Ga<sub>2</sub>CuIr<sub>3</sub>Mg<sub>3</sub> (P-62m, hexagonal) / DFT (r2SCAN) / PDOS(E<sub>F</sub>) of iridium 5d orbitals per eV per atom of Ir: 0.39 / PDOS(E<sub>F</sub>) of copper 3d orbitals per eV per atom of Cu: 0.036 / PDOS(E<sub>F</sub>) of gallium 4s orbitals per eV per atom of Ga: 0.030 / PDOS(E<sub>F</sub>) of gallium 4p orbitals per eV per atom of Ga: 0.19